First-principles data

PET-OMat-S (machine-learned potential) gives In12SeS3 (R-3m) a formation energy of -0.20 eV per atom.